First-principles data

Within r²SCAN, a Ni-for-Al substitution (Ni(Al)) in aluminium nitride is found to have a number of unpaired spins in charge state +2 of 1, a number of unpaired spins in charge state +1 of 2, a number of unpaired spins in charge state 0 of 3, a number of unpaired spins in charge state -1 of 2, a number of unpaired spins in charge state -2 of 1 and a Ni site-projected magnetic moment inside the PAW augmentation sphere, defect charge +2 of 0.70 μ_B.

Within r2SCAN+rVV10, a Co-for-In substitution (Co(In)) in indium monoantimonide is found to have a number of unpaired spins in charge state -1 of 3 and a Co site-projected magnetic moment inside the PAW augmentation sphere, defect charge -1 of 2.14 μ_B.

Within r²SCAN, a Nb-for-In substitution (Nb(In)) in InAl₇N₈ (Cm) (chemically ordered alloy) (remark: the spin is unsure) is found to have a number of unpaired spins in charge state +2 of 0.0, a number of unpaired spins in charge state +1 of 1, a number of unpaired spins in charge state 0 of 2, a Nb site-projected magnetic moment inside the PAW augmentation sphere, defect charge +1 of 0.71 μ_B and a Nb site-projected magnetic moment inside the PAW augmentation sphere, defect charge 0 of 1.34 μ_B.

C in an interstitial position (Cᵢ) in gallium monophosphide was studied in r²SCAN (remark: the spin is unsure; a lower state may be missing), where its number of unpaired spins in charge state +1 equals 1, its number of unpaired spins in charge state -1 equals 1, its number of unpaired spins in charge state -2 equals 0.0, its C site-projected magnetic moment inside the PAW augmentation sphere, defect charge +1 equals 0.36 μ_B and its C site-projected magnetic moment inside the PAW augmentation sphere, defect charge -1 equals 0.37 μ_B.

Within r²SCAN, Na in an interstitial position (Naᵢ) in YAl₃N₄ (Cm) (chemically ordered alloy) (remark: a lower state may be missing) is found to have a number of unpaired spins in charge state +1 of 0.0 and a number of unpaired spins in charge state 0 of 1.

Within r2SCAN+rVV10, a Rh-for-W substitution (Rh(W)) in 2H-tungsten(IV) selenide (remark: the spin is unsure) is found to have a number of unpaired spins in charge state +1 of 0.0, a number of unpaired spins in charge state -1 of 0.0, a number of unpaired spins in charge state -2 of 1 and a Rh site-projected magnetic moment inside the PAW augmentation sphere, defect charge -2 of 0.14 μ_B.

Within r2SCAN+rVV10, a Nb-for-B substitution (Nb(B)) in hexagonal boron nitride (remark: the spin is unsure) is found to have a number of unpaired spins in charge state +2 of 0.0, a number of unpaired spins in charge state +1 of 1, a number of unpaired spins in charge state 0 of 2, a number of unpaired spins in charge state -1 of 1, a number of unpaired spins in charge state -2 of 0.0 and a Nb site-projected magnetic moment inside the PAW augmentation sphere, defect charge +1 of 0.71 μ_B.

A Sb-for-Si substitution (Sb(Si)) in β-trisilicon tetranitride was studied in r²SCAN, where its number of unpaired spins in charge state +1 equals 0.0, its number of unpaired spins in charge state -1 equals 0.0, its number of unpaired spins in charge state -2 equals 1, its number of unpaired spins in charge state -3 equals 0.0 and its Sb site-projected magnetic moment inside the PAW augmentation sphere, defect charge -2 equals 0.25 μ_B.

H on a lattice site (H(Si)) in elemental silicon was studied in r²SCAN, where its number of unpaired spins in charge state +1 equals 0.0, its number of unpaired spins in charge state 0 equals 1, its number of unpaired spins in charge state -1 equals 0.0 and its H site-projected magnetic moment inside the PAW augmentation sphere, defect charge 0 equals 0.00 μ_B.

Ag in an interstitial position (Agᵢ) in C-type yttrium sesquioxide was studied in r²SCAN (remark: the spin is unsure; a lower state may be missing), where its number of unpaired spins in charge state +3 equals 2, its number of unpaired spins in charge state +2 equals 1, its number of unpaired spins in charge state +1 equals 0.0, its Ag site-projected magnetic moment inside the PAW augmentation sphere, defect charge +3 equals 0.50 μ_B and its Ag site-projected magnetic moment inside the PAW augmentation sphere, defect charge +2 equals 0.30 μ_B.

Within r²SCAN, Ag on Zn's site in wurtzite ZnO (P63mc) (remark: the spin is unsure) is found to have a number of unpaired spins in charge state 0 of 1 and a number of unpaired spins in charge state -1 of 0.0.

Within r²SCAN, a Si-for-F substitution (Si(F)) in rhombohedral yttrium oxide fluoride (R3̄m) is found to have a number of unpaired spins in charge state -3 of 0.0 and a number of unpaired spins in charge state -4 of 1.

Within r2SCAN+rVV10, interstitial C in alpha-As2Te3 (C2/m) (remark: the spin is unsure; a lower state may be missing) is found to have a number of unpaired spins in charge state +4 of 0.0, a number of unpaired spins in charge state +2 of 0.0, a number of unpaired spins in charge state +1 of 1, a number of unpaired spins in charge state 0 of 0.0 and a C site-projected magnetic moment inside the PAW augmentation sphere, defect charge +1 of 0.21 μ_B.

Within r²SCAN, an In-for-Be substitution (In(Be)) in wurtzite beryllium monoxide is found to have a number of unpaired spins in charge state +1 of 0.0, a number of unpaired spins in charge state 0 of 1, a number of unpaired spins in charge state -1 of 0.0, a number of unpaired spins in charge state -3 of 0.0 and an In site-projected magnetic moment inside the PAW augmentation sphere, defect charge 0 of 0.30 μ_B.

Within r²SCAN, a Ru-for-Ti substitution (Ru(Ti)) in cubic strontium titanium trioxide (Pm3̄m) (remark: the spin is unsure) is found to have a number of unpaired spins in charge state +4 of 0.0, a number of unpaired spins in charge state +3 of 1, a number of unpaired spins in charge state +2 of 2, a number of unpaired spins in charge state +1 of 3, a number of unpaired spins in charge state 0 of 2 and a number of unpaired spins in charge state -1 of 1.

Within r²SCAN, a Si-for-Sc substitution (Si(Sc)) in ScAl₇N₈ (Cm) (chemically ordered alloy) is found to have a number of unpaired spins in charge state +1 of 0.0 and a number of unpaired spins in charge state 0 of 1.

As in an interstitial position (Asᵢ) in rutile titanium(IV) oxide (P4₂/mnm) was studied in r²SCAN (remark: a lower state may be missing), where its number of unpaired spins in charge state +5 equals 0.0, its number of unpaired spins in charge state +3 equals 0.0, its number of unpaired spins in charge state +1 equals 0.0 and its number of unpaired spins in charge state 0 equals 1.

Ni on a lattice site (Ni(Ge)) in germanium was studied in r²SCAN, where its number of unpaired spins in charge state 0 equals 0.0, its number of unpaired spins in charge state -1 equals 1, its number of unpaired spins in charge state -2 equals 0.0 and its Ni site-projected magnetic moment inside the PAW augmentation sphere, defect charge -1 equals 0.45 μ_B.

Within r2SCAN+rVV10, a Sr-for-W substitution (Sr(W)) in 2H-tungsten(IV) sulfide (P6₃/mmc) (remark: the spin is unsure) is found to have a number of unpaired spins in charge state 0 of 0.0.

Interstitial B in 3C-SiC (F-43m) was studied in r²SCAN (remark: the spin is unsure; a lower state may be missing), where its number of unpaired spins in charge state +3 equals 0.0, its number of unpaired spins in charge state +2 equals 1, its number of unpaired spins in charge state +1 equals 0.0 and its B site-projected magnetic moment inside the PAW augmentation sphere, defect charge +2 equals 0.27 μ_B.

Within r²SCAN, a Si-for-N substitution (Si(N)) in indium mononitride is found to have a number of unpaired spins in charge state +4 of 1 and a Si site-projected magnetic moment inside the PAW augmentation sphere, defect charge +4 of 0.11 μ_B.

Within r²SCAN, a Hf-for-B substitution (Hf(B)) in Al₇BN₈ (Cm) (chemically ordered alloy) is found to have a number of unpaired spins in charge state +1 of 0.0 and a number of unpaired spins in charge state 0 of 1.

Within r²SCAN, W in an interstitial position (Wᵢ) in gallium mononitride (remark: the spin is unsure; a lower state may be missing) is found to have a number of unpaired spins in charge state +5 of 1, a number of unpaired spins in charge state +4 of 0.0, a number of unpaired spins in charge state +2 of 2, a number of unpaired spins in charge state 0 of 0.0, a W site-projected magnetic moment inside the PAW augmentation sphere, defect charge +5 of 0.78 μ_B and a W site-projected magnetic moment inside the PAW augmentation sphere, defect charge +2 of 1.47 μ_B.

Within r²SCAN, interstitial Ta in HfZrO4 (P-1) (an ordered alloy) (remark: the spin is unsure; a lower state may be missing) is found to have a number of unpaired spins in charge state +5 of 0.0, a number of unpaired spins in charge state +4 of 1, a number of unpaired spins in charge state +2 of 1, a number of unpaired spins in charge state +1 of 0.0, a Ta site-projected magnetic moment inside the PAW augmentation sphere, defect charge +4 of 0.44 μ_B and a Ta site-projected magnetic moment inside the PAW augmentation sphere, defect charge +2 of 0.40 μ_B.